Hg3SO6 (P3121), +2.4% biaxial strain in the (0001) plane / r²SCAN+D3(BJ) (remark: doubtful) / m<sub>h</sub>* (harmonic average over directions): 1.845 m_0
CsGeI<sub>3</sub> (Pm-3m), on the lattice of CsSnI3 / PBEsol0 / calculated band-gap energy: 2.00 eV; vs expt.: unstrained CsGeI3 (phase not stated): band gap = 1.6 eV (approximate value)
AlO<sub>3</sub>Sc (C2/m) / RPBE / electron effective mass: 1.43 m_0
O<sub>6</sub>Sr<sub>2</sub>TiZr (P4mm) / SevenNet-0 (machine-learned potential) / average volume per atom: 13.7 Å3/atom
CoGeTi (P-62m), +1.6% biaxial strain in the (0001) plane / PBEsol / a: 6.185 angstrom / lattice constant c: 3.647 angstrom / D<sub>calc</sub>: 7.399 g/cc / nearest-neighbor distance averaged over all atoms: 2.446 angstrom / shortest Ti nearest-neighbour distance: 2.592 angstrom / d<sub>max</sub> from Ti to its first coordination shell: 3.191 angstrom; vs expt.: unstrained CoGeTi (Fe2P type, hexagonal, P-62m): a = 6.222, c = 3.727 Å (X-ray diffraction)
C<sub>5</sub>NbTa<sub>4</sub> (I4/mmm), +3.6% shear strain between [001] and [110] / PBE / nearest-neighbor distance averaged over all atoms: 2.233 angstrom / shortest Nb nearest-neighbour distance: 2.240 angstrom / d<sub>max</sub> from Nb to its first coordination shell: 2.248 angstrom
BeHg<sub>3</sub>Mg<sub>3</sub>S<sub>7</sub> (R3m) / LDA / calculated band-gap energy: 0.54 eV
In<sub>2</sub>N<sub>4</sub>ScY (P2/m) / PBE (remark: doubtful) / m<sub>h</sub>* (harmonic average over directions): 0.608 m_0
Zr3WMo2N6 (P3m1), at 20 GPa / PBEsol / calculated band-gap energy: 0.00 eV
Fe<sub>4</sub>MnTi (P-6m2) / MACE-MPA-0 (machine-learned potential) / C<sub>44</sub>: 73.48 GPa
GaP (R-3m) / PBE / longitudinal sound velocity v<sub>l</sub> (polycrystalline): 5.845 km/s / shear sound speed (polycrystalline): 3.543 km/s / Debye temperature from elastic constants: 422.6 K; vs expt.: GaP (F-43m): longitudinal speed of sound = 6.32 km/s (298 K), transverse speed of sound = 3.75 km/s, Debye temperature = 446 K (300 K)
Co5Pd (R32), -1% uniaxial strain along [1-100] / BLYP / total magnetic moment per atom: 1.43 μB per atom